| Formula | Space group | Functional | Remark | Magnetic moment [μ_B/atom] |
|---|---|---|---|---|
| TbV4Fe8 | I4/mmm | r²SCAN | 4f moments left out | 0.9 |
| Sr2Ge | Fm-3m | HSE06 | - | 0.0 |
| Ca4LaTe5 | I4/mmm | r2SCAN+rVV10 | - | 0.0 |
| Tb3ReB7 | Cmcm | r²SCAN | 4f moments left out | 0.0 |
| ScRhTe | F-43m | HSE06 | - | 0.0 |
| NiCoV4O12 | P1 | r2SCAN+U | the magnetic order is undecided | 0.3 |
| AgZn2GaS4 | Pmn2_1 | r²SCAN | - | 0.0 |
| K2Te3O7 | P-1 | r²SCAN | - | 0.0 |
| ZrPd2P2 | I4/mmm | r²SCAN | - | 0.0 |
| Pd2Bi | I4/mmm | r2SCAN+rVV10 | - | 0.0 |
| V2GeN | P63/mmc | r²SCAN | - | 0.0 |
| CuBS2 | I-42d | HSE06 | - | 0.0 |